1. amorphous Ta2O5, reaction Ta-O + HF → Ta-F + H-O of one molecule with one Ta-O bond, at one 2.06 Å bond picked for a low transition state, with the attacked Ta bonded to 5 O, and the leaving O to 2 Ta at an angle of 139° to the bond: r²SCAN+rVV10 (remark: this method missed its lab check on reaction energies; a learned potential made the glass; other bonds change too; the search is unsure in glasses with a metal; the attacked bond doesn't fully break) Gibbs free energy of reaction at 25 °C with each gas at 1 bar -0.39 eV, Gibbs free energy of reaction at 400 °C with each gas at 1 bar 0.18 eV, Gibbs free energy of reaction at 900 °C with each gas at 1 bar 0.91 eV